clean (110) surface of tungsten, surface W atom (bonded to 10 W, and to 2 C of the adsorbate; 0.1 Å above the adsorbate-free surface's top heavy atom) beside intact adsorbed 1,3-dimethylimidazol-2-ylidene, 0.88 nm⁻² coverage; r2SCAN on r2SCAN+rVV10 geometries; net Bader charge of the tungsten atom in the ground state 0.24 e; final-state partial charge on W from Bader analysis, including the charge of the core hole -0.35 e